Simulation summary

[HSE06 ΔSCF on r2SCAN geometries] monoclinic HfO₂ in P2₁/c, Cuᵢ–Sc_Hf center, charge 0, atom: Cu with 5 O at 2.00 to 2.25 Å, 1 Sc at 2.44 Å and 2 Hf at 2.65 to 2.82 Å, part of the defect (remark: such values missed their lab check, which had only other elements): ΔEB(Cu 2p) relative to Cu_Hf (q = -3) = 2.58 eV